First-principles data

Formula  System  Theory  Remark  Transition-state energy (relative to the separated reactants) [eV]  Activation barrier (from the adsorbed state) [eV]  Reaction energy (from the separated reactants to the adsorbed products) [eV]  Reaction energy (from the separated reactants to the separated products) [eV]
a-Al2O3 (7.2 OH/nm²)  reaction [C6H5S]* + Mo(CO)6 → [C6H5S]Mo(CO)5* + CO at a full inhibitor layer of benzenethiol (bound by PhSH + OH* → C6H5S* + H2O; 2.7 per nm²), less one molecule per cell,, surface cell area 1.11 nm²  HSE06-D3(BJ)//r2SCAN+rVV10  not checked against measurements; one patch of a glass that a learned potential made; the slab has a lower form  0.29  1.02  -0.41  -0.24